Relaxed structures from a DFT study of interstitial F at the threading edge (a-type) dislocation in GaN (P63mc)

They can include metastable forms and reference structures, such as a clean host or a free molecule. Learned potentials proposed many of the starting structures, and made any amorphous part.

The defect in the dipole's cell (FGa340N340, charge +1), relaxed in r2SCAN:
681
Lattice="27.1075 0 -0.0001 1.6682 27.6389 -0.0003 0 0 10.3674" pbc="T T T"
Ga 22.783 0.18 0
Ga 26.201 0.345 0.004
Ga 2.503 0.527 0.004
Ga 5.901 0.689 0.001
Ga 0.71 3.077 0
Ga 4.127 3.275 0
Ga 21.161 8.369 0
Ga 24.296 8.388 0.005
Ga 27.41 8.5 0.007
Ga 3.338 8.71 0.005
Ga 22.714 11.138 0.009
Ga 19.645 11.18 0
Ga 25.779 11.219 0.015
Ga 1.679 11.43 0.011
Ga 4.623 11.737 0
Ga 21.189 13.91 0.008
Ga 24.238 13.925 0.027
Ga 27.232 14.15 0.028
Ga 3.095 14.428 0.014
Ga 6.121 14.604 0.004
Ga 22.715 16.598 0.045
Ga 1.548 17.141 0.032
Ga 4.579 17.324 0.016
Ga 7.655 17.401 0.003
Ga 2.957 20.035 0.029
Ga 6.073 20.142 0.01
Ga 9.211 20.165 -0.001
Ga 28.22 22.682 0.035
Ga 4.362 22.829 0.013
Ga 7.608 22.902 0.002
Ga 22.747 25.027 0
Ga 26.276 25.261 0.018
Ga 2.564 25.432 0.011
Ga 5.923 25.578 0.004
Ga 25.684 16.832 0.08
Ga 27.013 19.851 0.081
Ga 25.088 22.585 0.146
Ga 24.074 19.406 0.156
N 21.324 19.469 1.838
N 18.038 8.448 1.944
N 21.162 8.377 1.949
N 14.951 8.598 1.94
N 3.34 8.735 1.945
N 11.939 8.814 1.929
N 6.169 9.14 1.895
N 9.125 9.198 1.883
N 19.653 11.198 1.94
N 22.715 11.159 1.948
N 16.625 11.353 1.935
N 13.635 11.561 1.932
N 4.595 11.77 1.931
N 10.7 11.834 1.918
N 7.64 11.922 1.919
N 21.198 13.937 1.938
N 18.2 14.101 1.928
N 15.22 14.321 1.93
N 12.24 14.536 1.928
N 6.105 14.623 1.939
N 9.189 14.648 1.931
N 19.753 16.815 1.91
N 16.795 17.08 1.924
N 13.793 17.269 1.929
N 7.648 17.412 1.943
N 10.739 17.386 1.936
N 18.441 19.819 1.907
N 15.417 19.998 1.923
N 12.332 20.116 1.936
N 9.205 20.168 1.945
N 20.616 22.416 1.889
N 17.313 22.641 1.925
N 14.071 22.795 1.94
N 10.838 22.883 1.949
N 15.89 25.394 1.948
N 19.433 0.148 1.96
N 22.783 0.151 1.968
N 16.041 0.309 1.955
N 26.199 0.313 1.966
N 2.498 0.492 1.967
N 12.643 0.51 1.957
N 5.897 0.666 1.969
N 9.258 0.678 1.966
N 17.809 2.922 1.956
N 21.119 2.868 1.958
N 24.44 2.906 1.963
N 0.709 3.048 1.964
N 14.449 3.076 1.956
N 4.125 3.241 1.968
N 11.042 3.28 1.963
N 7.586 3.451 1.98
N 19.513 5.625 1.954
N 22.764 5.608 1.957
N 16.251 5.718 1.953
N 26.038 5.674 1.961
N 2.257 5.829 1.965
N 12.938 5.889 1.957
N 5.672 6.098 1.976
N 9.523 6.167 1.969
N 24.297 8.399 1.953
N 27.41 8.516 1.954
N 25.768 11.247 1.954
N 1.661 11.462 1.952
N 24.227 13.967 1.956
N 27.205 14.197 1.965
N 3.067 14.457 1.951
N 22.715 16.651 1.952
N 25.66 16.922 2.001
N 1.524 17.171 1.968
N 4.561 17.34 1.955
N 24.053 19.636 1.976
N 27.003 19.873 1.998
N 2.949 20.042 1.969
N 6.067 20.144 1.954
N 24.99 22.501 1.975
N 28.212 22.661 1.98
N 4.36 22.813 1.966
N 7.604 22.89 1.957
N 22.763 24.991 1.971
N 19.29 25.179 1.951
N 26.265 25.231 1.974
N 2.558 25.399 1.97
N 5.917 25.553 1.965
N 9.235 25.611 1.96
N 12.546 25.554 1.954
Ga 19.785 18.626 2.546
Ga 18.835 21.628 2.547
Ga 19.453 2.008 2.585
Ga 22.78 2.009 2.59
Ga 16.094 2.152 2.584
Ga 26.159 2.15 2.594
Ga 2.455 2.33 2.597
Ga 12.703 2.352 2.588
Ga 5.886 2.522 2.599
Ga 9.288 2.537 2.595
Ga 21.132 4.713 2.589
Ga 17.859 4.769 2.586
Ga 24.413 4.75 2.592
Ga 0.63 4.881 2.595
Ga 14.551 4.914 2.585
Ga 4.019 5.074 2.6
Ga 11.165 5.119 2.591
Ga 7.574 5.312 2.634
Ga 22.735 7.448 2.595
Ga 19.577 7.466 2.591
Ga 25.893 7.511 2.599
Ga 1.91 7.65 2.6
Ga 16.44 7.558 2.588
Ga 13.349 7.711 2.587
Ga 4.94 7.862 2.599
Ga 10.352 7.92 2.588
Ga 21.171 10.209 2.595
Ga 24.265 10.229 2.602
Ga 18.092 10.284 2.589
Ga 27.335 10.35 2.604
Ga 15.059 10.44 2.585
Ga 3.236 10.571 2.598
Ga 12.07 10.651 2.582
Ga 6.156 10.933 2.592
Ga 9.154 10.979 2.585
Ga 19.652 13.02 2.589
Ga 22.717 12.976 2.604
Ga 25.776 13.068 2.613
Ga 16.643 13.19 2.581
Ga 1.665 13.297 2.606
Ga 13.661 13.402 2.58
Ga 4.632 13.579 2.6
Ga 10.688 13.641 2.586
Ga 7.656 13.717 2.592
Ga 21.183 15.74 2.597
Ga 24.252 15.768 2.627
Ga 18.197 15.928 2.574
Ga 27.226 16.027 2.629
Ga 15.232 16.163 2.576
Ga 3.094 16.28 2.61
Ga 6.126 16.438 2.599
Ga 12.235 16.36 2.583
Ga 9.19 16.463 2.59
Ga 22.743 18.438 2.602
Ga 16.865 18.922 2.567
Ga 1.476 18.999 2.627
Ga 13.84 19.103 2.577
Ga 4.54 19.166 2.605
Ga 7.646 19.237 2.594
Ga 10.757 19.214 2.586
Ga 21.807 21.116 2.616
Ga 26.609 21.688 2.598
Ga 15.637 21.822 2.566
Ga 2.775 21.87 2.605
Ga 12.429 21.946 2.578
Ga 6.006 21.974 2.596
Ga 9.221 21.999 2.588
Ga 20.951 24.233 2.566
Ga 24.576 24.249 2.58
Ga 17.521 24.463 2.57
Ga 28.015 24.49 2.595
Ga 4.278 24.647 2.596
Ga 14.176 24.628 2.577
Ga 7.591 24.727 2.591
Ga 10.878 24.72 2.585
Ga 22.772 26.884 2.584
Ga 19.363 27.026 2.578
Ga 26.197 27.058 2.594
Ga 2.504 27.234 2.596
Ga 15.962 27.229 2.581
Ga 5.9 27.396 2.594
Ga 12.586 27.398 2.585
Ga 9.248 27.458 2.591
Ga 7.665 8.432 2.717
Ga 25.58 18.779 2.659
N 16.095 2.179 4.547
N 21.135 4.726 4.547
N 17.863 4.783 4.544
N 14.559 4.933 4.544
N 19.581 7.465 4.538
N 22.736 7.45 4.542
N 25.888 7.512 4.543
N 1.893 7.644 4.539
N 16.451 7.552 4.532
N 13.373 7.697 4.526
N 4.91 7.84 4.527
N 10.392 7.892 4.516
N 7.672 8.141 4.512
N 21.173 10.203 4.537
N 24.27 10.224 4.543
N 18.091 10.272 4.53
N 27.342 10.338 4.544
N 15.056 10.421 4.527
N 3.244 10.556 4.537
N 12.064 10.632 4.522
N 6.173 10.89 4.511
N 9.141 10.94 4.501
N 19.651 13.011 4.527
N 22.725 12.97 4.54
N 25.789 13.058 4.548
N 16.633 13.169 4.523
N 1.675 13.286 4.547
N 13.648 13.38 4.523
N 4.645 13.558 4.532
N 10.675 13.619 4.518
N 7.656 13.698 4.52
N 21.2 15.739 4.526
N 18.191 15.905 4.513
N 15.224 16.141 4.52
N 12.225 16.342 4.523
N 6.126 16.426 4.537
N 9.184 16.45 4.528
N 22.785 18.45 4.541
N 19.779 18.596 4.48
N 16.869 18.902 4.512
N 13.839 19.088 4.524
N 7.639 19.231 4.541
N 10.753 19.205 4.532
N 21.941 21.144 4.468
N 18.869 21.628 4.511
N 15.648 21.822 4.528
N 12.431 21.948 4.537
N 9.217 22.003 4.544
N 20.958 24.256 4.538
N 17.529 24.482 4.536
N 14.179 24.645 4.541
N 10.877 24.734 4.547
N 19.364 27.056 4.545
N 15.963 27.258 4.545
N 19.454 2.028 4.55
N 22.784 2.027 4.555
N 26.158 2.176 4.556
N 2.455 2.361 4.56
N 12.704 2.38 4.552
N 5.887 2.545 4.567
N 9.286 2.558 4.564
N 24.413 4.766 4.55
N 0.624 4.903 4.553
N 4.015 5.102 4.562
N 11.171 5.142 4.555
N 7.58 5.323 4.592
N 24.266 15.76 4.552
N 27.212 16.034 4.567
N 3.095 16.266 4.551
N 25.523 18.815 4.616
N 1.452 18.991 4.573
N 4.528 19.159 4.551
N 26.608 21.686 4.573
N 2.755 21.872 4.568
N 5.995 21.978 4.554
N 24.564 24.323 4.557
N 28.009 24.511 4.568
N 4.272 24.665 4.56
N 7.588 24.742 4.553
N 22.772 26.903 4.56
N 26.195 27.083 4.562
N 2.502 27.263 4.56
N 5.899 27.421 4.56
N 12.584 27.421 4.551
N 9.247 27.478 4.556
Ga 21.309 19.466 5.138
Ga 18.45 19.808 5.142
Ga 20.643 22.408 5.134
Ga 19.425 0.179 5.174
Ga 22.782 0.181 5.181
Ga 16.036 0.342 5.174
Ga 26.201 0.347 5.189
Ga 2.503 0.528 5.188
Ga 12.641 0.542 5.176
Ga 5.9 0.689 5.184
Ga 9.259 0.699 5.18
Ga 17.805 2.946 5.175
Ga 21.119 2.888 5.178
Ga 24.441 2.932 5.182
Ga 0.71 3.078 5.185
Ga 14.448 3.105 5.174
Ga 4.127 3.276 5.184
Ga 11.043 3.313 5.176
Ga 7.588 3.462 5.182
Ga 19.514 5.633 5.177
Ga 22.763 5.618 5.181
Ga 16.254 5.727 5.172
Ga 26.035 5.686 5.182
Ga 2.252 5.842 5.178
Ga 12.944 5.899 5.167
Ga 5.676 6.122 5.173
Ga 9.519 6.199 5.165
Ga 18.038 8.438 5.178
Ga 21.161 8.371 5.183
Ga 24.296 8.391 5.188
Ga 27.409 8.503 5.19
Ga 14.956 8.581 5.176
Ga 3.337 8.714 5.188
Ga 11.951 8.791 5.174
Ga 6.208 9.082 5.166
Ga 9.103 9.143 5.156
Ga 22.715 11.144 5.191
Ga 19.647 11.183 5.182
Ga 25.777 11.227 5.197
Ga 16.616 11.332 5.176
Ga 1.674 11.439 5.192
Ga 13.627 11.537 5.173
Ga 4.621 11.739 5.184
Ga 10.685 11.805 5.172
Ga 7.646 11.896 5.176
Ga 21.195 13.923 5.183
Ga 24.235 13.947 5.206
Ga 18.185 14.078 5.175
Ga 27.217 14.176 5.199
Ga 15.205 14.296 5.171
Ga 3.089 14.432 5.197
Ga 12.226 14.513 5.175
Ga 6.119 14.605 5.187
Ga 9.187 14.631 5.179
Ga 22.728 16.664 5.186
Ga 19.741 16.795 5.171
Ga 25.638 16.929 5.205
Ga 1.534 17.149 5.216
Ga 16.785 17.056 5.163
Ga 13.784 17.249 5.172
Ga 4.572 17.325 5.197
Ga 7.651 17.401 5.186
Ga 10.735 17.373 5.179
Ga 23.954 19.861 5.185
Ga 26.975 19.867 5.22
Ga 2.945 20.039 5.201
Ga 15.423 19.985 5.167
Ga 6.067 20.142 5.192
Ga 12.334 20.109 5.176
Ga 9.207 20.165 5.183
Ga 17.326 22.646 5.157
Ga 24.989 22.587 5.186
Ga 28.196 22.687 5.205
Ga 4.356 22.83 5.194
Ga 14.075 22.804 5.169
Ga 7.605 22.902 5.186
Ga 10.841 22.892 5.178
Ga 22.74 25.03 5.179
Ga 19.284 25.213 5.165
Ga 26.268 25.262 5.196
Ga 2.561 25.432 5.192
Ga 15.889 25.421 5.17
Ga 5.921 25.578 5.187
Ga 9.238 25.631 5.182
Ga 12.547 25.574 5.176
N 23.796 21.597 6.399
N 19.436 0.14 7.144
N 22.782 0.136 7.149
N 16.04 0.31 7.139
N 12.643 0.51 7.141
N 9.257 0.677 7.15
N 17.81 2.92 7.14
N 21.122 2.862 7.142
N 24.438 2.899 7.146
N 0.704 3.038 7.149
N 14.449 3.076 7.14
N 11.042 3.28 7.147
N 19.514 5.622 7.137
N 22.764 5.604 7.141
N 16.251 5.717 7.137
N 26.037 5.669 7.145
N 2.256 5.823 7.149
N 12.938 5.889 7.14
N 18.038 8.446 7.128
N 21.162 8.373 7.132
N 24.297 8.393 7.136
N 27.411 8.51 7.137
N 14.952 8.599 7.124
N 3.342 8.729 7.128
N 11.94 8.815 7.113
N 6.17 9.138 7.079
N 9.125 9.198 7.067
N 22.715 11.149 7.131
N 19.652 11.193 7.122
N 25.77 11.233 7.136
N 1.666 11.449 7.133
N 16.628 11.357 7.12
N 13.636 11.562 7.115
N 4.596 11.768 7.115
N 10.701 11.835 7.102
N 7.641 11.922 7.103
N 21.197 13.917 7.115
N 24.23 13.942 7.138
N 18.207 14.111 7.115
N 27.216 14.158 7.139
N 15.223 14.324 7.113
N 3.067 14.454 7.135
N 12.242 14.537 7.112
N 6.106 14.624 7.122
N 9.19 14.648 7.115
N 22.728 16.596 7.107
N 19.78 16.841 7.105
N 25.682 16.831 7.146
N 16.805 17.084 7.106
N 4.562 17.341 7.137
N 13.798 17.27 7.113
N 7.649 17.412 7.127
N 10.741 17.386 7.12
N 21.445 19.512 7.063
N 18.474 19.828 7.082
N 2.951 20.045 7.145
N 15.432 19.996 7.109
N 6.068 20.144 7.137
N 12.338 20.115 7.121
N 9.208 20.168 7.129
N 20.598 22.421 7.09
N 24.959 22.362 7.146
N 17.321 22.636 7.115
N 4.354 22.811 7.148
N 14.074 22.794 7.125
N 7.603 22.889 7.14
N 10.839 22.882 7.133
N 19.284 25.186 7.132
N 15.889 25.393 7.132
N 5.915 25.551 7.149
N 9.235 25.611 7.144
N 12.546 25.553 7.138
N 26.185 0.288 7.152
N 2.493 0.485 7.151
N 5.896 0.664 7.153
N 4.122 3.237 7.152
N 7.585 3.45 7.163
N 5.672 6.096 7.159
N 9.523 6.167 7.153
N 1.522 17.161 7.158
F 24.176 19.182 7.223
N 26.972 19.825 7.165
N 28.181 22.633 7.163
N 22.761 24.966 7.155
N 26.23 25.157 7.161
N 2.547 25.384 7.153
Ga 22.058 21.269 7.648
Ga 19.825 18.673 7.737
Ga 16.889 18.927 7.749
Ga 18.871 21.636 7.739
Ga 20.931 24.234 7.75
Ga 19.455 2.003 7.769
Ga 22.782 2 7.773
Ga 26.152 2.135 7.777
Ga 16.093 2.152 7.768
Ga 2.453 2.325 7.781
Ga 12.703 2.351 7.772
Ga 5.886 2.52 7.782
Ga 9.288 2.537 7.778
Ga 21.133 4.709 7.773
Ga 24.413 4.745 7.776
Ga 17.859 4.767 7.769
Ga 0.627 4.874 7.778
Ga 14.55 4.914 7.769
Ga 4.018 5.07 7.784
Ga 11.165 5.119 7.775
Ga 7.573 5.311 7.818
Ga 22.735 7.444 7.778
Ga 19.576 7.463 7.774
Ga 25.894 7.506 7.782
Ga 1.91 7.645 7.784
Ga 16.439 7.557 7.771
Ga 13.35 7.711 7.771
Ga 4.942 7.859 7.783
Ga 10.353 7.92 7.772
Ga 21.17 10.204 7.779
Ga 24.266 10.221 7.786
Ga 18.091 10.281 7.773
Ga 27.338 10.341 7.788
Ga 15.061 10.443 7.769
Ga 3.24 10.563 7.781
Ga 12.071 10.652 7.766
Ga 6.158 10.932 7.776
Ga 9.155 10.979 7.768
Ga 19.648 13.012 7.773
Ga 22.716 12.961 7.787
Ga 25.781 13.047 7.796
Ga 16.647 13.197 7.766
Ga 1.677 13.276 7.789
Ga 13.664 13.404 7.764
Ga 4.635 13.578 7.784
Ga 10.69 13.641 7.77
Ga 7.657 13.717 7.775
Ga 21.177 15.703 7.772
Ga 24.259 15.726 7.814
Ga 18.211 15.944 7.76
Ga 27.258 15.959 7.8
Ga 15.24 16.167 7.759
Ga 3.103 16.275 7.796
Ga 6.128 16.438 7.783
Ga 12.239 16.361 7.767
Ga 9.192 16.464 7.774
Ga 22.6 18.284 7.844
Ga 1.511 18.993 7.806
Ga 13.85 19.103 7.761
Ga 4.545 19.166 7.789
Ga 7.648 19.237 7.778
Ga 10.761 19.214 7.769
Ga 26.642 21.614 7.811
Ga 15.645 21.823 7.752
Ga 2.774 21.868 7.788
Ga 12.432 21.946 7.763
Ga 6.005 21.974 7.779
Ga 9.222 21.999 7.771
Ga 24.539 24.204 7.772
Ga 17.52 24.461 7.753
Ga 28.01 24.467 7.784
Ga 4.276 24.644 7.781
Ga 14.177 24.627 7.761
Ga 7.59 24.726 7.775
Ga 10.878 24.72 7.769
Ga 22.773 26.873 7.768
Ga 19.361 27.028 7.763
Ga 26.183 27.02 7.773
Ga 2.498 27.223 7.779
Ga 15.962 27.229 7.765
Ga 5.898 27.394 7.778
Ga 12.586 27.398 7.769
Ga 9.247 27.458 7.774
Ga 7.667 8.432 7.901
Ga 25.827 18.539 7.899
N 22.106 21.22 9.598
N 19.455 2.025 9.734
N 22.786 2.025 9.737
N 16.095 2.178 9.731
N 26.157 2.172 9.738
N 2.454 2.36 9.743
N 12.704 2.38 9.736
N 9.286 2.558 9.748
N 21.135 4.724 9.731
N 17.863 4.781 9.728
N 24.413 4.765 9.734
N 0.624 4.901 9.736
N 14.559 4.932 9.728
N 4.015 5.1 9.745
N 11.172 5.142 9.738
N 22.735 7.449 9.726
N 19.581 7.464 9.721
N 25.888 7.51 9.727
N 1.894 7.642 9.722
N 16.451 7.552 9.716
N 13.374 7.697 9.71
N 4.911 7.838 9.711
N 10.393 7.892 9.7
N 7.674 8.14 9.696
N 21.172 10.201 9.721
N 24.271 10.22 9.727
N 18.09 10.27 9.714
N 27.344 10.333 9.727
N 15.058 10.422 9.71
N 3.249 10.551 9.721
N 12.065 10.632 9.705
N 6.175 10.889 9.694
N 9.143 10.94 9.684
N 19.648 13.005 9.71
N 22.722 12.963 9.724
N 25.796 13.047 9.733
N 16.637 13.174 9.706
N 1.687 13.272 9.73
N 13.65 13.381 9.707
N 4.65 13.556 9.716
N 10.677 13.619 9.701
N 7.658 13.697 9.703
N 21.194 15.719 9.702
N 24.272 15.741 9.742
N 18.205 15.919 9.696
N 27.244 15.993 9.743
N 15.23 16.143 9.703
N 3.107 16.261 9.733
N 12.228 16.343 9.707
N 6.131 16.424 9.72
N 9.187 16.45 9.712
N 22.759 18.365 9.695
N 19.836 18.632 9.66
N 16.892 18.904 9.694
N 1.474 18.984 9.748
N 13.849 19.089 9.708
N 4.536 19.157 9.734
N 7.644 19.231 9.724
N 10.758 19.205 9.716
N 18.904 21.626 9.703
N 15.66 21.822 9.713
N 2.765 21.866 9.747
N 12.436 21.948 9.721
N 5.999 21.978 9.736
N 9.22 22.003 9.728
N 20.963 24.263 9.722
N 24.562 24.256 9.735
N 17.534 24.481 9.719
N 28.012 24.5 9.75
N 14.181 24.644 9.725
N 4.273 24.664 9.744
N 7.589 24.742 9.737
N 10.878 24.734 9.731
N 22.779 26.897 9.741
N 19.365 27.054 9.73
N 26.192 27.072 9.737
N 2.501 27.26 9.742
N 15.964 27.256 9.729
N 5.9 27.42 9.743
N 12.585 27.42 9.735
N 9.248 27.478 9.74
N 5.887 2.544 9.751
N 7.58 5.322 9.775
N 25.645 18.687 9.766
N 26.626 21.651 9.764
Ga 9.519 6.2 10.348
Ga 6.21 9.081 10.349
Ga 9.104 9.143 10.34
Ga 19.758 16.818 10.346
Ga 16.791 17.059 10.349
Ga 21.381 19.555 10.284
Ga 18.476 19.805 10.335
Ga 15.436 19.984 10.348
Ga 20.706 22.399 10.282
Ga 17.345 22.643 10.335
Ga 19.427 0.176 10.358
Ga 16.037 0.341 10.358
Ga 12.642 0.541 10.36
Ga 9.26 0.699 10.364
Ga 17.806 2.945 10.358
Ga 21.12 2.886 10.362
Ga 24.442 2.931 10.366
Ga 14.449 3.104 10.358
Ga 11.043 3.313 10.36
Ga 7.588 3.461 10.366
Ga 19.514 5.632 10.36
Ga 22.763 5.617 10.364
Ga 16.254 5.726 10.356
Ga 26.035 5.685 10.365
Ga 2.252 5.84 10.362
Ga 12.945 5.899 10.35
Ga 5.677 6.12 10.357
Ga 18.038 8.437 10.362
Ga 14.957 8.582 10.359
Ga 11.952 8.791 10.358
Ga 16.617 11.335 10.359
Ga 13.628 11.537 10.357
Ga 10.686 11.805 10.356
Ga 7.648 11.896 10.359
Ga 18.189 14.086 10.357
Ga 15.207 14.298 10.355
Ga 12.227 14.513 10.358
Ga 9.188 14.631 10.363
Ga 13.788 17.25 10.356
Ga 10.738 17.373 10.363
Ga 12.34 20.109 10.359
Ga 14.082 22.802 10.352
Ga 10.844 22.892 10.361
Ga 19.288 25.209 10.352
Ga 15.892 25.418 10.354
Ga 9.239 25.63 10.366
Ga 12.549 25.574 10.359
